r²SCAN run on amorphous form of InGaZnO4, Ga atom (with a share of the trapped electrons; neighbours O at 1.93, 1.94 and 2.05 Å; nearest metal Zn at 2.70 Å; 1.95 Å from the defect) at an O vacancy holding one H (charge -1; as H on metal; the missing O was bonded to 1 In, 2 Ga and 1 Zn; nearest metals Ga at 2.0 Å, Zn at 2.0 Å, Ga at 2.2 Å, In at 2.4 Å and Zn at 3.3 Å) (remark: not checked against measurements; a learned potential made the glass; it may ionize in a larger cell; metals trap two of the electrons, and in HSE06 such forms are almost never as stable as charge +1; without the cell's charged background, about 0.2 eV higher per unit of positive charge; with the core hole its sign may differ) finished: initial-state Ga 1s binding energy relative to the average for gallium in the defect-free film = 0.13 eV, ΔEB(Ga 1s, initial state) with respect to the same site in the defect-free cell = -0.51 eV